Calculated properties

[r2SCAN meta-GGA] Na3PdH4 [Pmn21]: intensity reflection coefficient at 450 nm = 11 %, intensity reflection coefficient at 550 nm = 35 %, intensity reflection coefficient at 633 nm = 38 %, intensity reflection coefficient at 650 nm = 37 %
[r2SCAN meta-GGA] Pt2CuZn3 [P-3m1]: intensity reflection coefficient at 450 nm = 47 %, intensity reflection coefficient at 550 nm = 65 %, intensity reflection coefficient at 633 nm = 78 %, intensity reflection coefficient at 650 nm = 79 %
[r2SCAN meta-GGA] Mg2Pt [Pnma]: intensity reflection coefficient at 450 nm = 59 %, intensity reflection coefficient at 550 nm = 73 %, intensity reflection coefficient at 633 nm = 74 %, intensity reflection coefficient at 650 nm = 75 %
[r2SCAN meta-GGA] Mn6NiGaN2 [Fm-3m]: intensity reflection coefficient at 450 nm = 47 %, intensity reflection coefficient at 550 nm = 46 %, intensity reflection coefficient at 633 nm = 45 %, intensity reflection coefficient at 650 nm = 44 %
[r2SCAN meta-GGA] Ba2AgGa3Ge4 [P-4m2]: intensity reflection coefficient at 450 nm = 54 %, intensity reflection coefficient at 550 nm = 53 %, intensity reflection coefficient at 633 nm = 54 %, intensity reflection coefficient at 650 nm = 54 %
[r2SCAN meta-GGA] YMnAl [Imma]: intensity reflection coefficient at 450 nm = 47 %, intensity reflection coefficient at 550 nm = 50 %, intensity reflection coefficient at 633 nm = 56 %, intensity reflection coefficient at 650 nm = 56 %
[r²SCAN+rVV10] Ca5Bi3O [I4/mcm]: intensity reflection coefficient at 450 nm = 41 %, intensity reflection coefficient at 550 nm = 30 %, intensity reflection coefficient at 633 nm = 32 %, intensity reflection coefficient at 650 nm = 32 %
[r2SCAN meta-GGA] Pd6Pt2Ge [P-1]: intensity reflection coefficient at 450 nm = 61 %, intensity reflection coefficient at 550 nm = 66 %, intensity reflection coefficient at 633 nm = 68 %, intensity reflection coefficient at 650 nm = 69 %
[r2SCAN meta-GGA] LaZr3N4 [P63/mmc]: intensity reflection coefficient at 450 nm = 10 %, intensity reflection coefficient at 550 nm = 67 %, intensity reflection coefficient at 633 nm = 82 %, intensity reflection coefficient at 650 nm = 83 %
[r²SCAN+rVV10] LaYTeS [R3m]: intensity reflection coefficient at 450 nm = 20 %, intensity reflection coefficient at 550 nm = 25 %, intensity reflection coefficient at 633 nm = 52 %, intensity reflection coefficient at 650 nm = 57 %
[r2SCAN meta-GGA] BaCaMg6 [Amm2]: intensity reflection coefficient at 450 nm = 69 %, intensity reflection coefficient at 550 nm = 75 %, intensity reflection coefficient at 633 nm = 77 %, intensity reflection coefficient at 650 nm = 78 %
[r2SCAN meta-GGA] Ni5Ir [Cmmm]: intensity reflection coefficient at 450 nm = 68 %, intensity reflection coefficient at 550 nm = 67 %, intensity reflection coefficient at 633 nm = 69 %, intensity reflection coefficient at 650 nm = 70 %
[r2SCAN meta-GGA] Th6Cd7 [Pbam]: intensity reflection coefficient at 450 nm = 72 %, intensity reflection coefficient at 550 nm = 72 %, intensity reflection coefficient at 633 nm = 72 %, intensity reflection coefficient at 650 nm = 73 %
[r2SCAN meta-GGA] Mo3Ir [Pm-3n]: intensity reflection coefficient at 450 nm = 67 %, intensity reflection coefficient at 550 nm = 68 %, intensity reflection coefficient at 633 nm = 70 %, intensity reflection coefficient at 650 nm = 70 %
[r2SCAN meta-GGA] Co3Rh4 [I4/mmm]: intensity reflection coefficient at 450 nm = 66 %, intensity reflection coefficient at 550 nm = 68 %, intensity reflection coefficient at 633 nm = 70 %, intensity reflection coefficient at 650 nm = 71 %
[r2SCAN meta-GGA] Mg3Rh2Ag [P4/mmm]: intensity reflection coefficient at 450 nm = 55 %, intensity reflection coefficient at 550 nm = 61 %, intensity reflection coefficient at 633 nm = 69 %, intensity reflection coefficient at 650 nm = 69 %